Calculated properties

Cu2HfIn2O8Sn (Imm2, No. 44) was studied in DFT (LDA) (remark: doubtful: the cell and its end members may not have kept one structure), where its E_mix (ref. CuInSnO4 and CuInHfO4, both Imma) equals 62.25 meV/atom.